Computed values

| formula | space group | theory | result |
|---|---|---|---|
| rhombohedral Pu7AsBr12 | R-3 | r²SCAN+U | site moments (As) -0.15 μB |
| LaSc$_2$Fe$_9$ | #166 | DFT-r2SCAN | site moments (La) -0.31 μB; site moments (Sc) -0.70 μB |
| CrCo$_2$Pt | #123 | DFT-r2SCAN | site moments (Cr) 3.05 μB; site moments (Co) -1.66 μB; site moments (Pt) -0.08 μB |
| MnV$_4$S$_8$ | #216 | DFT-r2SCAN | site moments (Mn) 3.99 μB; site moments (V) 1.47 μB |